DFT results

LDA predicts that rhombohedral ordered Cd0.2Zn0.8S0.6Se0.4 (R3m) has a formation energy of -0.70 eV/atom.
PBEsol gives rhombohedral InAlTe3 (R-3) a computed band gap of 0.00 eV.